crystal & symmetry & system & method & remark & result & expt. \\
\hline
Cd2AsP3 & C2 & - & r2SCAN & - & m$_{h}$* (harmonic average over directions) 0.617 m₀; maximum zone-centre vibrational frequency of the computational cell 443.8 cm-1; CdAs$_{2}$–CdP$_{2}$ mixing energy (I4122 endmembers as reference) 11.58 meV/atom & - \\
Hf1 Mo2 Se1 Te7 W1 & Pm & - & LDA & doubtful: it includes the strain energy of another functional's geometry & W$_{2}$Mo$_{2}$SeTe$_{7}$–Hf$_{2}$Mo$_{2}$SeTe$_{7}$ mixing energy (Pm endmembers as reference) 6.154 meV/atom & - \\
ordered Hf$_{0.5}$Ti$_{0.5}$N & P4/mmm & $\mathrm{N_{i}}^{×}$ defect, vs. pure elements, 32 atoms/cell & PBEsol & - & defect formation enthalpy ΔH$_{f}$ 2.33 eV & - \\
LiBaF3 & Pm-3m & - & rSCAN & - & theoretical maximum bandgap in the neighbourhood of the Fermi energy 7.336 eV; theoretical energy of the lowest unoccupied state relative to the highest occupied state 7.336 eV & band gap 9.8 eV \\
Co3 Li2 Nb1 O8 & P6$_{3}$mc & - & PBE & - & unit cell dimension a 5.763 angstrom; c lattice constant 9.344 angstrom & - \\
Pt1 S4 Te4 Zr3 & Pm & - & LDA & - & near-Fermi-level density of states (DOS, window half-width ≈ 0.4 eV) 0.239 states/eV per atom & - \\
α-Ge & - & (001) facet, 4.3 Å thick hydrogen-passivated film & LDA & doubtful: it includes the strain energy of another functional's geometry & γ (relative to bulk and molecular H$_{2}$) 0.354 J m⁻² & - \\
GaAlNP & P3m1 & - & PBEsol & - & unit cell dimension a 3.500 angstrom; c lattice constant 5.817 angstrom; calculated density 3.812 g/cc; avg. NN distance r$_{NN}$ 2.035 angstrom; shortest nearest-neighbor distance 1.887 angstrom & - \\
CdZnO2 & P3m1 & F substituting for O (next to 4 Zn), 1 in 16 & PBEsol & - & ΔE$_{sub}$ -0.82 eV & - \\
ordered In$_{0.5}$Ga$_{0.5}$Se & Cm & freestanding sheet, 1L & PBE+D3(BJ) & - & avg. NN distance r$_{NN}$ 2.573 angstrom; thickness between the outermost atoms 5.133 angstrom; unit cell dimension a 3.894 angstrom; lattice parameter b 6.737 angstrom & - \\
GaAlS3 & C2/m & - & r2SCAN & - & electron band mass 0.47 m₀ & - \\
La1 O8 Si2 Ta1 & I-4m2 & - & HSE06@PBE & - & theoretical direct band gap 5.123 eV & - \\
In4GaB3Al2Sb10 & C2 & - & PBEsol & - & enthalpy of formation 0.18 eV per atom & - \\
zinc-blende ZnS & F-43m & - & HSE06@PBE & - & theoretical electronic band gap 3.15 eV & band gap 3.54 eV (sphalerite, 298 K) \\
Al3 Co1 Ru2 & Cmmm & - & PBEsol & - & lowest q = 0 optical phonon frequency ν$_{opt}$ (minus sign if imaginary) 117.1 cm-1 & - \\
HfNiSi2 & Pmn21 & (100) surface, 5.7 Å film & PBEsol & - & near-Fermi-level density of states (DOS, window half-width ≈ 0.2 eV) 0.602 states/eV per atom & - \\